## red bronze KMo3O9 (space group C2/m)
optB86b-vdW results
cell parameter a: 14.334 angstrom
b lattice parameter: 7.701 angstrom
length of lattice vector c: 6.393 angstrom
lattice angle β: 92.44 °

## Zn3In2S6 (space group P3m1)
BEEF-vdW results
cell parameter a: 3.929 angstrom
length of lattice vector c: 18.600 angstrom
experimental value: a = 3.87, c = 18.9 Å (X-ray diffraction)